First-principles data

FeAuO2 (space group R-3m) (temperature: 300, mass of: Au, mass: 63.5) was studied in Boltzmann equation in the hybrid HSE06, with Au's mass set to 63.5 (remark: without scattering by spins, k-mesh untested), where its κL along b at room temperature (BTE, HSE06, one element's mass modified) equals 17.02 W m-1 K-1 and its c-axis lattice thermal conductivity κl at room temperature from Boltzmann transport with the HSE06 hybrid functional and a modified mass for one element equals 29.66 W m-1 K-1.